DFT results

At the PBE level, CoZrAs in P4/nmm shows a theoretical density of 6.910 g/cc and an average nearest-neighbor distance of 2.592 angstrom.